Computed values

compound; symmetry; system; theory; remark; ³¹P HFC Axx (principal value of smallest magnitude) [MHz]; median-magnitude eigenvalue of A(³¹P) [MHz]; ³¹P HFC Azz (principal value of largest magnitude) [MHz]
hafnium orthosilicate (HfSiO₄); I4₁/amd; P_Si center, charge -2, spin 1/2, about C1 symmetry, nucleus: P with 3 O at 1.66 to 1.80 Å and 1 Si at 2.44 Å, part of the defect and with the most spin; HSE06; "this charge is never the stable one; the isotropic part lacks core polarization"; 1674; 1702; 2252
zinc blende GeSi; -; P_Ge–v_Si pair, an ordered alloy, charge -2, spin 1/2, about Cs symmetry, nucleus: P with 3 Si at 2.30 Å, part of the defect, 3.66 Å from the atom with the most spin; HSE06; the isotropic part lacks core polarization; -7.95; -8.89; -9.89
monoclinic HfO2; P21/c; P on O's site, charge 0, spin 1/2, on the O site with 3 Hf at a mean 2.08 Å, about C1 symmetry, nucleus: P with 4 Hf at 2.42 to 2.78 Å and 3 O at 2.59 to 2.76 Å, part of the defect and with the most spin; HSE06; "this charge is never the stable one; the isotropic part lacks core polarization"; -110; -116; 609
aluminum nitride (AlN); -; P_Al center, charge +1, spin 1/2, about Cs symmetry, nucleus: P with 4 N at 1.75 to 1.84 Å, part of the defect and with the most spin; HSE06; "this charge is never the stable one; the isotropic part lacks core polarization"; 929; 930; 1267
β-Si3N4; P63/m; P on Si's site, charge -2, spin 1/2, about C1 symmetry, nucleus: P with 2 N at 1.73 to 1.76 Å, part of the defect and with the most spin; HSE06; "this charge is never the stable one; the isotropic part lacks core polarization"; 56.4; 83.5; 852
4H-SiC; P63mc; P on Si's site next to a vacancy of C, 4H polytype, charge 0, spin 1/2, on the quasi-cubic site of C and the quasi-cubic site of Si, about Cs symmetry, nucleus: P with 3 C at 1.85 to 1.86 Å, part of the defect, 3.13 Å from the atom with the most spin; HSE06; the isotropic part lacks core polarization; -13.3; -20.9; -31.3